Calculated properties

Ge, vacancy–hydrogen defect pair (V_Ge–H_i), at the measured lattice, charge 0, spin 1/2, about Cs symmetry, nucleus: Ge with 3 Ge at 2.46 to 2.55 Å and 1 H at 2.72 Å, 3.57 Å from the atom with the most spin, mean of 2 alike by HSE (remark: probably depends on the cell's size; sensitive to the k-mesh; the isotropic part lacks core polarization) -> isotropic component of the germanium-73 hyperfine tensor -33.0 MHz, ⁷³Ge dipolar hyperfine constant T (A∥ = a_iso + 2T) -1.98 MHz
tetragonal GeO2, gallium–silicon defect pair (GaGe–SiGe), charge 0, spin 1/2, about Cs symmetry, nucleus: Ge with 6 O at 1.83 to 2.05 Å, 2.05 Å from the atom with the most spin by PBEsol on HSE06 geometries (remark: the isotropic part lacks core polarization) -> isotropic component of the germanium-73 hyperfine tensor 4.38 MHz, ⁷³Ge dipolar hyperfine constant T (A∥ = a_iso + 2T) 0.10 MHz